Computed values

| compound | space group | method | remark | heat of formation [eV per atom] | measured |
|---|---|---|---|---|---|
| rhombohedral Mn₂Co₄GaSi | R3̄m | DFT (PBEsol) | - | -0.37 | - |
| hexagonal Mo₃Sn | P6₃/mmc | SevenNet-0 (machine-learned potential) | - | 0.03 | - |
| tetragonal V₂N (divanadium nitride) | I4₁/amd | SCAN | doubtful: it includes the strain energy of another functional's geometry | -0.95 | V2N (P-31m): formation enthalpy -264.5 kJ/mol, or -0.9138 eV/atom (298 K) |
| hexagonal TaNb₂N₃ | P6̄m2 | DFT (LDA) | - | -1.58 | - |
| monoclinic PdNiSn₂ | P2₁/m | DFT (r2SCAN) | doubtful: it includes the strain energy of another functional's geometry | -0.34 | - |
| rhombohedral NiCoSi₄ | R3̄m | PET-OMat-S (machine-learned potential) | - | -0.43 | - |
| trigonal VTaNbC₃ | P3m1 | DFT (PBEsol) | - | -0.57 | - |
| orthorhombic DyCoSi | Pnma | DFT (PBE) | - | -0.73 | - |
| tetragonal WS₃ (tungsten trisulfide) | P4̄2₁m | rev-vdW-DF2 | doubtful: it includes the strain energy of another functional's geometry | -0.25 | - |
| hexagonal ZrSiC₂ | P6₃mc | MACE-MPA-0 (machine-learned potential) | - | 0.15 | - |
| tetragonal InH₂F | P4/mmm | PET-MAD-S 1.6 (machine-learned potential) | - | -0.73 | - |
| rhombohedral NaIF₂ | R3̄m | PBE+D3(BJ) | - | -1.75 | - |
| trigonal Ga₃Al₃P₅Sb | P3m1 | DFT (PBE) | - | -0.40 | - |
| tetragonal VTaNb₂N₄ | P4/mmm | DFT (PBE) | doubtful: it includes the strain energy of another functional's geometry | -1.13 | - |
| tetragonal barium metaplumbate | - | MACE-MPA-0 (machine-learned potential) | - | -1.85 | - |
| rhombohedral Na₂Ba₃Sr₃ | R3m | AM05 | - | 0.04 | - |
| RbCuH2O2 | C2 | MACE-MPA-0+D3(BJ) (machine-learned potential) | - | -1.08 | - |
| monoclinic Zr₄S₅Se₃ | Pm | PBE+D3(BJ) | - | -1.55 | - |
| monoclinic MgCd₂ZnSe₄ | Cm | optB88-vdW | doubtful: it includes the strain energy of another functional's geometry | -0.80 | - |
| monoclinic Ti₂P₂As₃I₃ | Cm | DFT (r2SCAN) | doubtful: it includes the strain energy of another functional's geometry | -0.35 | - |
| rhombohedral CuGaTe₂ (copper gallium telluride) | R3m | PET-MAD-S 1.6 (machine-learned potential) | - | -0.30 | CuGaTe2 (I-42d): formation enthalpy -168.2 kJ/mol, or -0.4358 eV/atom |
| orthorhombic ZrNbSi₂ | Immm | DFT (PBEsol) | - | -0.52 | - |
| monoclinic In₄GaAlSb₆ | Cm | DFT (PBEsol) | - | -0.08 | - |
| tetragonal CsKF₂ | P4/mmm | DFT (LDA) | - | -2.84 | - |
| LiF | Fm-3m | DFT (PBE) | - | -2.96 | formation enthalpy -612 kJ/mol (standard enthalpy) |
| trigonal HfTaS₃Se | P3m1 | r²SCAN+D3(BJ)-ATM | - | -1.46 | - |
| tetragonal MnLaYO₄ | I4mm | DFT (LDA) | doubtful: it includes the strain energy of another functional's geometry | -2.99 | - |
| monoclinic Ti₂PtNiSi₄ | Pm | DFT (PBE) | doubtful: it includes the strain energy of another functional's geometry | -0.46 | - |
| hexagonal Zr₄MgAlC₂ | P6̄m2 | PET-OMat-S (machine-learned potential) | - | -0.60 | - |
| Al4C2Si | R3m | DFT (PBE) | - | 0.18 | - |
| CoTe2 | P-3m1 | LAK | doubtful: it includes the strain energy of another functional's geometry | 0.02 | CoTe2 (Pnnm): formation enthalpy -19.5 kcal/mol (measured at 603-723 K, corrected to 298 K with estimated heat capacity change, emf cell) |
| Ga5AlSb6 | Cm | DFT (PBE) | - | -0.15 | - |